alpha-LaS2 (P21/c), carriers: electrons
functional: HSE06 with spin-orbit coupling where it matters
conduction-band effective mass: 0.40 mₑ